Calculated properties

crystal & space group & theory & result & experiment \\
\hline
silver scandium gallium selenide (Ag2ScGaSe4) & I-4, No. 82 & hybrid DFT (HSE06) & electronic part of the relative permittivity (ε$_{el}$) 6.30; refractive index 2.51; n$_{max}$ − n$_{min}$ 0.010; reflectance in the transparent region below the gap 0.185; high-frequency polarizability α$_{∞}$ 31.5 Å³ per formula unit & - \\
strontium calcium tungsten nitride (Sr$_{2}$CaWN$_{4}$) & Pmn2$_{1}$ & hybrid DFT (HSE06) & electronic part of the relative permittivity (ε$_{el}$) 4.39; refractive index 2.10; n$_{max}$ − n$_{min}$ 0.041; reflectance in the transparent region below the gap 0.125; high-frequency polarizability α$_{∞}$ 18.8 Å³ per formula unit & - \\
bismuth gallium aluminum sulfide (BiGaAl$_{2}$S$_{6}$) & C2/c & hybrid DFT (HSE06) & electronic part of the relative permittivity (ε$_{el}$) 5.31; refractive index 2.30; n$_{max}$ − n$_{min}$ 0.367; reflectance in the transparent region below the gap 0.156; high-frequency polarizability α$_{∞}$ 34.3 Å³ per formula unit & - \\
bismuth indium sulfide (BiIn$_{3}$S$_{4}$) & Cc & hybrid DFT (HSE06) & electronic part of the relative permittivity (ε$_{el}$) 8.92; refractive index 2.99; n$_{max}$ − n$_{min}$ 0.063; reflectance in the transparent region below the gap 0.248; high-frequency polarizability α$_{∞}$ 35.2 Å³ per formula unit & - \\
FeAsP & Pmn2$_{1}$ & hybrid DFT (HSE06) & electronic part of the relative permittivity (ε$_{el}$) 15.9; refractive index 3.99; n$_{max}$ − n$_{min}$ 0.092; reflectance in the transparent region below the gap 0.359; high-frequency polarizability α$_{∞}$ 8.21 Å³ per formula unit & - \\
DyAg(C2O4)(SO4)·H2O & C2/m & hybrid DFT (HSE06) & electronic part of the relative permittivity (ε$_{el}$) 2.72; refractive index 1.65; n$_{max}$ − n$_{min}$ 0.091; reflectance in the transparent region below the gap 0.060; high-frequency polarizability α$_{∞}$ 16.3 Å³ per formula unit & - \\
LiNb3O8 & Cmcm & DFT (r2SCAN) & electronic part of the relative permittivity (ε$_{el}$) 3.88; phonon contribution to the static permittivity 12.0; refractive index 1.97; n$_{max}$ − n$_{min}$ 0.239; reflectance in the transparent region below the gap 0.107; high-frequency polarizability α$_{∞}$ 20.3 Å³ per formula unit & - \\
Y2CF2 & P-3m1 & DFT (r2SCAN) & electronic part of the relative permittivity (ε$_{el}$) 6.11; phonon contribution to the static permittivity 19.1; refractive index 2.47; n$_{max}$ − n$_{min}$ 0.628; reflectance in the transparent region below the gap 0.180; high-frequency polarizability α$_{∞}$ 11.1 Å³ per formula unit & - \\
strontium yttrium aluminum telluride (Sr$_{2}$YAlTe$_{5}$) & Cmc2$_{1}$ & hybrid DFT (HSE06) & electronic part of the relative permittivity (ε$_{el}$) 6.86; refractive index 2.62; n$_{max}$ − n$_{min}$ 0.077; reflectance in the transparent region below the gap 0.200; high-frequency polarizability α$_{∞}$ 47.0 Å³ per formula unit & - \\
Rb4Al2S5 & Pna21 & hybrid DFT (HSE06) & electronic part of the relative permittivity (ε$_{el}$) 3.33; refractive index 1.82; n$_{max}$ − n$_{min}$ 0.054; reflectance in the transparent region below the gap 0.085; high-frequency polarizability α$_{∞}$ 32.8 Å³ per formula unit & - \\
Na5GdMo4O16 & I41/a & hybrid DFT (HSE06) & electronic part of the relative permittivity (ε$_{el}$) 3.03; refractive index 1.74; n$_{max}$ − n$_{min}$ 0.014; reflectance in the transparent region below the gap 0.073; high-frequency polarizability α$_{∞}$ 35.8 Å³ per formula unit & - \\
SrSiTeO6 & P312 & hybrid DFT (HSE06) & electronic part of the relative permittivity (ε$_{el}$) 3.04; refractive index 1.74; n$_{max}$ − n$_{min}$ 0.133; reflectance in the transparent region below the gap 0.074; high-frequency polarizability α$_{∞}$ 11.2 Å³ per formula unit & - \\
BaC2 & C2/c & DFT (r2SCAN) & electronic part of the relative permittivity (ε$_{el}$) 3.37; phonon contribution to the static permittivity 6.55; refractive index 1.83; n$_{max}$ − n$_{min}$ 0.074; reflectance in the transparent region below the gap 0.087; high-frequency polarizability α$_{∞}$ 7.38 Å³ per formula unit & - \\
MgMn2SnO6 & R3 & hybrid DFT (HSE06) & electronic part of the relative permittivity (ε$_{el}$) 5.94; refractive index 2.44; n$_{max}$ − n$_{min}$ 0.110; reflectance in the transparent region below the gap 0.175; high-frequency polarizability α$_{∞}$ 16.1 Å³ per formula unit & - \\
SbSiTe3 & R-3, No. 148 & r2SCAN and r2SCAN+rVV10 & electronic part of the relative permittivity (ε$_{el}$) 15.7; phonon contribution to the static permittivity 17.7; refractive index 3.96; n$_{max}$ − n$_{min}$ 1.075; reflectance in the transparent region below the gap 0.356; high-frequency polarizability α$_{∞}$ 32.1 Å³ per formula unit & - \\
copper cadmium vanadium oxide (CuCdVO$_{4}$) & Cmcm & DFT (r2SCAN) & electronic part of the relative permittivity (ε$_{el}$) 5.83; phonon contribution to the static permittivity 7.49; refractive index 2.41; n$_{max}$ − n$_{min}$ 0.538; reflectance in the transparent region below the gap 0.172; high-frequency polarizability α$_{∞}$ 12.9 Å³ per formula unit & - \\
GdCrTeO$_{6}$ & P-31c & hybrid DFT (HSE06) & electronic part of the relative permittivity (ε$_{el}$) 3.82; refractive index 1.96; n$_{max}$ − n$_{min}$ 0.138; reflectance in the transparent region below the gap 0.105; high-frequency polarizability α$_{∞}$ 13.1 Å³ per formula unit & - \\
Ga$_{3}$O$_{3}$(PO$_{4}$) & R3m & DFT (r2SCAN) & electronic part of the relative permittivity (ε$_{el}$) 3.21; phonon contribution to the static permittivity 5.61; refractive index 1.79; n$_{max}$ − n$_{min}$ 0.014; reflectance in the transparent region below the gap 0.080; high-frequency polarizability α$_{∞}$ 12.3 Å³ per formula unit & - \\
silver cadmium oxide (Ag$_{2}$CdO$_{4}$) & I4$_{1}$/a & DFT (r2SCAN) & electronic part of the relative permittivity (ε$_{el}$) 8.78; phonon contribution to the static permittivity 4.75; refractive index 2.96; n$_{max}$ − n$_{min}$ 0.509; reflectance in the transparent region below the gap 0.245; high-frequency polarizability α$_{∞}$ 14.9 Å³ per formula unit & - \\
C$_{13}$H$_{14}$Cl$_{2}$CoN$_{2}$ & Imm2 & hybrid DFT (HSE06) & electronic part of the relative permittivity (ε$_{el}$) 3.04; refractive index 1.74; n$_{max}$ − n$_{min}$ 0.168; reflectance in the transparent region below the gap 0.073; high-frequency polarizability α$_{∞}$ 30.1 Å³ per formula unit & - \\
Na$_{2}$Si$_{2}$O$_{5}$ & P2$_{1}$/c & DFT (r2SCAN) & electronic part of the relative permittivity (ε$_{el}$) 2.30; phonon contribution to the static permittivity 2.68; refractive index 1.52; n$_{max}$ − n$_{min}$ 0.013; reflectance in the transparent region below the gap 0.042; high-frequency polarizability α$_{∞}$ 8.43 Å³ per formula unit & refractive index = 1.517 (natrosilite (β), at 589 nm, middle principal value) \\
strontium calcium bismuth selenide (Sr$_{2}$Ca$_{2}$Bi$_{2}$Se) & I4/mmm & hybrid DFT (HSE06) & electronic part of the relative permittivity (ε$_{el}$) 9.54; refractive index 3.09; n$_{max}$ − n$_{min}$ 0.101; reflectance in the transparent region below the gap 0.261; high-frequency polarizability α$_{∞}$ 43.7 Å³ per formula unit & - \\
copper hafnium telluride (Cu$_{4}$HfTe$_{4}$) & I-42m & r2SCAN and r2SCAN+rVV10 & electronic part of the relative permittivity (ε$_{el}$) 9.80; phonon contribution to the static permittivity 0.62; refractive index 3.13; n$_{max}$ − n$_{min}$ 0.032; reflectance in the transparent region below the gap 0.266; high-frequency polarizability α$_{∞}$ 38.8 Å³ per formula unit & - \\
chromium vanadium oxide (Cr$_{4}$V$_{2}$O$_{9}$) & P-3c1 & r2SCAN+U and HSE06 & electronic part of the relative permittivity (ε$_{el}$) 5.42; phonon contribution to the static permittivity 7.29; refractive index 2.33; n$_{max}$ − n$_{min}$ 0.008; reflectance in the transparent region below the gap 0.159; high-frequency polarizability α$_{∞}$ 21.1 Å³ per formula unit & - \\
corundum-type In$_{2}$S$_{3}$ & - & DFT (r2SCAN) & electronic part of the relative permittivity (ε$_{el}$) 7.90; phonon contribution to the static permittivity 10.9; refractive index 2.81; n$_{max}$ − n$_{min}$ 0.020; reflectance in the transparent region below the gap 0.226; high-frequency polarizability α$_{∞}$ 18.6 Å³ per formula unit & In2S3 (I41/amd): electronic permittivity = 6.5; In2S3 (γ, P-3m1): refractive index = 3.06 (300 K, As-doped) \\
barium magnesium tin sulfide (Ba$_{2}$MgSnS$_{5}$) & Cmc2$_{1}$ & hybrid DFT (HSE06) & electronic part of the relative permittivity (ε$_{el}$) 5.21; refractive index 2.28; n$_{max}$ − n$_{min}$ 0.086; reflectance in the transparent region below the gap 0.153; high-frequency polarizability α$_{∞}$ 32.5 Å³ per formula unit & - \\
potassium zinc arsenide (KZnAs) & P-6m2 & r2SCAN and r2SCAN+rVV10 & electronic part of the relative permittivity (ε$_{el}$) 8.24; phonon contribution to the static permittivity 3.30; refractive index 2.87; n$_{max}$ − n$_{min}$ 1.200; reflectance in the transparent region below the gap 0.234; high-frequency polarizability α$_{∞}$ 13.1 Å³ per formula unit & - \\
Hf2SeS3 & P-3m1 & r2SCAN and r2SCAN+rVV10 & electronic part of the relative permittivity (ε$_{el}$) 8.00; phonon contribution to the static permittivity 18.8; refractive index 2.83; n$_{max}$ − n$_{min}$ 0.829; reflectance in the transparent region below the gap 0.228; high-frequency polarizability α$_{∞}$ 23.2 Å³ per formula unit & - \\
InSbSe & Cm & r2SCAN and r2SCAN+rVV10 & electronic part of the relative permittivity (ε$_{el}$) 7.70; phonon contribution to the static permittivity 1.95; refractive index 2.77; n$_{max}$ − n$_{min}$ 0.372; reflectance in the transparent region below the gap 0.221; high-frequency polarizability α$_{∞}$ 16.6 Å³ per formula unit & - \\
NaCoH$_{2}$BP$_{2}$O$_{9}$ & P2$_{1}$/c & hybrid DFT (HSE06) & electronic part of the relative permittivity (ε$_{el}$) 2.48; refractive index 1.57; n$_{max}$ − n$_{min}$ 0.027; reflectance in the transparent region below the gap 0.050; high-frequency polarizability α$_{∞}$ 13.4 Å³ per formula unit & - \\
Ga$_{2}$Se$_{2}$S & Cc & DFT (r2SCAN) & electronic part of the relative permittivity (ε$_{el}$) 6.25; phonon contribution to the static permittivity 3.72; refractive index 2.50; n$_{max}$ − n$_{min}$ 0.069; reflectance in the transparent region below the gap 0.184; high-frequency polarizability α$_{∞}$ 18.5 Å³ per formula unit & - \\
SrAlO(BO$_{3}$) & Pccn & DFT (r2SCAN) & electronic part of the relative permittivity (ε$_{el}$) 2.68; phonon contribution to the static permittivity 5.17; refractive index 1.64; n$_{max}$ − n$_{min}$ 0.028; reflectance in the transparent region below the gap 0.058; high-frequency polarizability α$_{∞}$ 7.87 Å³ per formula unit & - \\